transition-state theory on ωB97M-V//r²SCAN+rVV10 (no better than guessing on published processes) predicts that the initial uptake of tricarbonyl(trimethylenemethane)ruthenium after the inhibitor trimethoxy(propyl)silane (100 Pa; a full layer wherever it stays) on H/Si(100)-(2×1) (1 H per dimer atom) vs a-SiO2 (OH density 4.1 nm⁻²) (precursor at 10 Pa) (remark: r2SCAN+rVV10 missed its lab check on sticking probabilities; first steps on ideal surfaces, not a film's selectivity; one patch of a glass that a learned potential made; the reference surface relaxed to a lower form; the slab has a lower form; this approach missed its lab check on selectivity; uptake on H-terminated Si is rough) has a log10 of the uptake rate on hydrogen-terminated silicon relative to SiO2 at 150 °C of -10.5 and a log10 of the uptake rate on hydrogen-terminated silicon relative to SiO2 at 250 °C of -7.1.